Compound; Space group; Theory; E_form [eV/atom]
Cs3U2O6(PO4); C2/c, monoclinic; r²SCAN; -2.9
Cu2In2Sn; C2/c; r²SCAN; 0.0